Simulation summary

Formula	Case	Functional	Remark	QTAIM charge of C in the presence of the core hole, including the hole's charge [e]	Local spin magnetic moment on C in the core-hole state [μB]	Bader electrons gained by the adsorbate upon core-hole creation (overestimates the charge transfer)
α-cristobalite SiO<sub>2</sub>(101) slab with single (Q3) silanols at a coverage of 4.9 nm⁻²	C atom (in C6H13O3V; bonded to O and 2 C) of the adsorbed product of the step O-VO(OiPr)2* + H → O-VO(OiPr)(OCMe2)* + H2 (earlier: VO(OiPr)3 binds at O-H and loses OiPr as iPrOH), coverage 0.61 × 10¹⁴ cm⁻²	r²SCAN on r²SCAN+rVV10 geometries	the product may have lower forms; less sure, as electrons probably drifted into a level that the hole pulls down	-0.17	0.39	0.25